## rhombohedral ordered CdS0.6Se0.4(11-20) surface (R3m), 8.5 Å film
PBE results
nearest-neighbor distance averaged over all atoms: 2.548 Å
geometric slab thickness excluding atomic radii: 7.111 Å
separation of the closest pair of atoms: 2.493 Å

## tetragonal AlRu2Ta(110) surface (P4/mmm), 8.7 Å film
PBEsol results
nearest-neighbor distance averaged over all atoms: 2.591 Å
geometric slab thickness excluding atomic radii: 6.731 Å
separation of the closest pair of atoms: 2.540 Å

## rhombohedral ordered Mg0.5Zn0.5O(10-10) surface (R-3m), 4.4 Å film
PBE results
nearest-neighbor distance averaged over all atoms: 1.910 Å
geometric slab thickness excluding atomic radii: 4.528 Å
separation of the closest pair of atoms: 1.780 Å

## orthorhombic PdSi2Ti(100) surface (Pmn2_1), 7.8 Å film
PBE results
nearest-neighbor distance averaged over all atoms: 2.502 Å
geometric slab thickness excluding atomic radii: 6.120 Å
separation of the closest pair of atoms: 2.432 Å

## monoclinic ordered Zr0.5Ti0.5Se2 (P2/m), two-dimensional structure, 2 layers
PBE+D3(BJ) results
nearest-neighbor distance averaged over all atoms: 2.587 Å
geometric thickness (center to center of the outermost atoms): 9.197 Å
average interlayer spacing: 5.982 Å

## ZrCd2 (I4/mmm), (110) surface, 4.4 Å film
PBEsol results
nearest-neighbor distance averaged over all atoms: 2.956 Å
geometric slab thickness excluding atomic radii: 2.312 Å
separation of the closest pair of atoms: 2.924 Å

## trigonal C3Pb3Si2 (P3m1), two-dimensional structure, 1 layer
rev-vdW-DF2 results
nearest-neighbor distance averaged over all atoms: 2.048 Å
geometric thickness (center to center of the outermost atoms): 12.13 Å
unit-cell parameter a: 3.260 Å

## trigonal AlAsGaN(11-20) surface (P3m1), 7.1 Å film
PBE results
nearest-neighbor distance averaged over all atoms: 2.029 Å
geometric slab thickness excluding atomic radii: 6.742 Å
separation of the closest pair of atoms: 1.842 Å